[DD-r2SCAN] alpha-aluminum(III) oxide (R-3c), Si_Al, total magnetic moment 1 μB for q = 0 and 0 μB for q = -1, metastable configuration at q = 0 (remark: it has rearranged away from the named sites; one charge is never the lowest (negative U); such values missed their lab check): spectral width of the emission at T = 0 K (h⁺ capture, initial q = -1) = 0.89 eV